formula & space group & functional & calculated energy gap [eV] \\
\hline
rhombohedral ordered Hg0.8Zn0.2Te & R3m & HSE06 & 0.23 \\